freestanding MgO thin film with (210) surfaces and 16 cation layers derived from the Fm-3m rocksalt structure, (2×1) cell, 2 H2O(ads)/39 Å² on each side by one-shot HSE06 on r2SCAN+rVV10 orbitals and geometries (remark: not checked against measurements) => energy relative to the bulk rock salt (Fm-3m) phase and free H2O at 0 K 41.3 meV per cation